DFT results

Crystal & Symmetry & Functional & V/N [Å³ per atom] \\
\hline
Au3SeF & P21/c & r2SCAN+rVV10 & 18.2 \\